DFT results

Formula; Symmetry; Method; Result
La4SbAs2Te; P2/m; r²SCAN+rVV10; elastic modulus c46 20.7 GPa
NH4MnBr3; P63; r²SCAN+U+rVV10; V/N 17.2 A^3/atom
K3NaO5N2; Immm; r²SCAN; "N–O nearest-neighbor distance 1.26 Å; Na–O nearest-neighbor distance 2.23 Å; K–O nearest-neighbor distance 2.63 Å"
RuNb2B2; Immm; r²SCAN; "mean Nb Bader volume 12.7 Å^3; mean Ru Bader volume 15.7 Å^3; mean B Bader volume 9.3 Å^3"
Fe4Ir3Pd; Pmmm; r²SCAN; ρλ product along the least favorable axis 29.3 ×10⁻¹⁶ Ω m²
PuTl2KCl6; P21/c; r²SCAN+U; "mean Bader charge on potassium atoms 0.87 e; mean Bader charge on thallium atoms 0.77 e; mean Bader charge on plutonium atoms 2.06 e; mean Bader charge on chlorine atoms -0.75 e"
CuSnP2O8; P21/m; HSE06; "calculated lowest direct bandgap 4.32 eV; calculated band gap including spin-orbit coupling 4.30 eV"
Al4Co4Y3; I-43m; r²SCAN; K_0 82 GPa
SnZn3Y2; Fmmm; r²SCAN; magnetic moment 0.05 μB per atom
RuNi3La2As4; P-4m2; r²SCAN; "ρλ product along the least favorable axis 40.5 ×10⁻¹⁶ Ω m²; transport spin polarization 13 %"
KGeON; Pca21; r²SCAN shifted to the HSE06 gap; "n_a(589 nm) 1.84; real part of the refractive index for E ∥ b at 589 nm 1.84; refractive index n in the crystallographic c direction at λ = 589 nm 1.86"
PtLaI; P-3m1; r²SCAN+rVV10; "shortest Pt–Pt bond length 2.69 Å; La–Pt nearest-neighbor distance 2.96 Å; La–I nearest-neighbor distance 3.33 Å"